Formula	Space group	Case	Theory	Remark	Midgap formation energy [eV]	Preferred defect charge q with the electron chemical potential at mid-gap [e]
zinc-blende Ge0.5Si0.5	-	vanadium replacing germanium, μ_i = μ_i(pure element) for every species	r²SCAN with HSE06 band edges	not checked against measurements	2.10	-1
cubic SrTiO3	Pm-3m	Ge on Ti's site, with the pure elements as reservoirs	r²SCAN with HSE06 band edges	not checked against measurements	4.79	0.00